{"formula": "AlCd₂BiO₆", "sg": "P2₁/c, monoclinic", "case": "(102) surface plane", "xc": "r2SCAN+rVV10", "surface energy per unit area [J/m2]": 1.30}
{"formula": "layered double perovskite SnCuLa₂O₆", "xc": "r2SCAN meta-GGA", "B0 [GPa]": 149}
{"formula": "layered monoclinic GeSe₂", "experiment": "band gap 2.5 eV (crystalline)", "xc": "HSE06+D3", "theoretical energy band gap [eV]": 2.42}
{"formula": "AgGaTe2", "sg": "I-42d", "case": "temperature: 300, doping: 20", "xc": "r2SCAN's bands with HSE06's correction to the gap (with spin-orbit coupling)", "theoretical Eg with SOC (negative values indicate band overlap) [eV]": 1.00}